Computed values

At the r2SCAN+rVV10 level, CsPd2AuSe4 (space group Cmmm) shows an atomic volume of 30.1 A^3/atom.

At the r²SCAN level, tetragonal TlF<sub>3</sub> (space group I4/mcm) shows a density ρ of 5.81 g/cm³ and an E<sub>coh</sub> per atom of 3.13 eV per atom. As measured, TlF3 (Pnma) has a density of 8.65 g/cm³ (298 K).

At the a learned potential, on a structure that the potential relaxed and DFT didn't level, rhombohedral Li<sub>2</sub>FeSi<sub>2</sub> (space group R-3m) shows a MLIP-relaxed volume (no DFT relaxation) of 12.06 A^3/atom, an energy of formation ΔE<sub>f</sub> from a machine-learned interatomic potential at the geometry optimized with that potential rather than DFT of -0.203 eV per atom and a ΔE<sub>MLIP</sub> vs. competing phases (MLIP-relaxed, not DFT-relaxed) of 117 meV atom⁻¹.

At the r2SCAN+rVV10 level, orthorhombic Ba<sub>2</sub>MnSb<sub>2</sub> (space group Ibam) shows a magnetic moment of 0.00 μ_B/atom.

According to r2SCAN+rVV10, tetragonal Cs<sub>2</sub>FeCl<sub>6</sub> (space group I4/mmm) has a density ρ of 3.50 g/cm³, a formation energy with respect to competing phases of 37 meV atom⁻¹, an E<sub>coh</sub> per atom of 3.24 eV per atom and a DOS at the Fermi level of 0.40 per eV per atom.

According to r²SCAN, hexagonal Li<sub>2</sub>ZnSi (space group P6<sub>3</sub>/mmc) has a density ρ of 2.85 g/cm³, a formation energy with respect to competing phases of -60 meV atom⁻¹, an E<sub>coh</sub> per atom of 2.64 eV per atom and a DOS at the Fermi level of 0.09 per eV per atom.

According to r²SCAN, NaLi2N (space group R-3m) has a density ρ of 1.80 g/cm³, a formation energy with respect to competing phases of 152 meV atom⁻¹ and an E<sub>coh</sub> per atom of 2.42 eV per atom.

At the GGA-PBE level, orthorhombic YB<sub>3</sub>C<sub>3</sub> (space group Pmma) shows a density ρ of 3.48 g/cm³, a formation energy with respect to competing phases of 168 meV atom⁻¹, an E<sub>coh</sub> per atom of 6.85 eV per atom and a DOS at the Fermi level of 0.14 per eV per atom.